[r²SCAN+rVV10] GeBi₂SeTe₃ in R3m (remark: without LO-TO splitting): top zone-centre optical mode = 183 cm⁻¹
[HSE12] TaRh in P4/mmm, on the lattice of VRh: frequency of the lowest Γ-point optical mode (negative values denote imaginary frequencies) = 202.0 cm⁻¹
[HSE06] CsNa2I3 in P-3m1: calculated band gap = 4.4 eV
[GAM] LaFeGa₅ in P4/mmm (remark: not the ground state; doubtful): average volume per atom = 19 Å³ per atom
[PBEsol] Ag₃NbS₂Te₂ in C2: frequency of the lowest Γ-point optical mode (negative values denote imaginary frequencies) = 28.61 cm⁻¹
[r²SCAN+D3(BJ)] C2BrNO in P-1 (remark: doubtful): direction-averaged hole mass mh (harmonic mean) = 2.900 m_0
[PBEsol] KAlSiO₄ in I-4, +1.2% biaxial strain in the (110) plane: total energy per atom referenced to zero strain = 1.402 meV per atom, ⟨σ∥⟩ (tension positive) = 1.212 GPa
[r2SCAN] AlP in P4₂/mnm, on the lattice of AlAs (remark: without LO-TO splitting): top zone-centre optical mode = 402 cm⁻¹